| Compound | Space group | Case | Functional | Remark | Static dielectric constant | experimental value |
|---|---|---|---|---|---|---|
| KScSTe | R3m | - | r²SCAN | - | 15 | - |
| rocksalt SrO | - | (001) biaxial strain, ε = +1.6% | LDA | - | 21 | unstrained SrO (cubic, Fm-3m): static permittivity 13.3 |
| ordered CuAlS1.5Te0.5 | C2 | (100) biaxial strain, ε = +1.5% | GGA-PBEsol | doubtful | 10 | - |
| TiSi3C4 | Pmm2 | (001) biaxial strain, ε = -0.5% | r2SCAN+D3(BJ)-ATM | - | 14 | - |